{"compound": "gaseous PH2(hmds)⁻", "system": "doublet, in loosely held pieces, anion of: (bis(trimethylsilyl)amino)phosphine", "method": "ωB97X-D3(BJ)", "remark": "the ion is at best metastable", "energy of zero-point vibrations [eV]": 6.626}
{"compound": "gaseous Cr(CO)4(PMe3)⁺", "system": "quartet, cation of: tetracarbonyl(trimethylphosphine)chromium", "method": "ωB97X-D3(BJ)", "remark": "a ground state's spin is unsure", "energy of zero-point vibrations [eV]": 4.012}